Simulation summary

rhombohedral Al₄CuRu (R-3m), (11-20) surface, slab thickness = 4.1 Å by DFT-PBEsol (remark: doubtful: it includes the strain energy of another functional's geometry) -> surface energy 1.51 J/m²
Hg (Im-3m), (001) surface, 5.7 Å film by DFT-PBE -> surface energy 0.08 J/m²
orthorhombic NiPtSi₂ (Pmc2₁), (010) surface, slab thickness = 17.2 Å by SevenNet-0 (machine-learned potential) -> surface energy 1.62 J/m²
AuCuAl4 (I422), (100) surface, 6.1 Å film by DFT-PBE (remark: doubtful: it includes the strain energy of another functional's geometry) -> surface energy 1.09 J/m²
orthorhombic C₃NbTa₂ (Immm), (010) surface, slab thickness = 6.7 Å by PET-OMAD-S (machine-learned potential) -> surface energy 1.61 J/m²
AlO₃Sc perovskite, (001) surface, slab thickness = 9.8 Å by DFT-PBE (remark: doubtful: it includes the strain energy of another functional's geometry) -> surface energy 1.61 J/m²
VWN2 (Imm2), (100) surface, 7.1 Å film by DFT-r2SCAN (remark: doubtful: it includes the strain energy of another functional's geometry) -> surface energy 2.88 J/m²
trigonal AlAsIn₂Sb₂ (P3m1), (11-20) surface, slab thickness = 8.9 Å by r²SCAN+rVV10 (remark: doubtful: it includes the strain energy of another functional's geometry) -> surface energy 0.60 J/m²